First-principles data

Formula; Symmetry; Method; Result
rhombohedral octalithium plumbate; R-3, #148; r2SCAN; calculated least direct gap 3.24 eV
hexagonal Ru₃ThSi₂; P6/mmm, #191; PBE; magnetic moment 0.00 μB/atom